Simulation summary

formula  space group  system  functional  D(E) averaged from about 0.2 eV below to about 0.2 eV above EF [states/eV per atom]  spin polarisation near the Fermi level [%]  highest spin moment of any atom [μB]
FeNiB2  Amm2  (010) surface, 7.1 Å film  PBEsol  0.590  -23.28  1.763